First-principles data

Q: What does DFT (r2SCAN) give for GeHf (space group Cmcm, #63)?
A: The electrical resistivity of a square nanowire 8 nm wide at 300 K (r2SCAN) is 43.9 micro-ohm cm.

Q: What does DFT (r2SCAN) give for C$_2$NbZr (space group P4/nmm, #129)?
A: The electrical resistivity of a square nanowire 8 nm wide at 300 K (r2SCAN) is 37.8 micro-ohm cm.

Task: estimate the DFT (r2SCAN) result for ScMgCuAu (space group F-43m).
Answer: electrical resistivity of a square nanowire 8 nm wide at 300 K (r2SCAN) 21.5 micro-ohm cm

Q: What does DFT (r2SCAN) give for ZrRhSn (space group F-43m)?
A: The electrical resistivity of a square nanowire 8 nm wide at 300 K (r2SCAN) is 122.9 micro-ohm cm.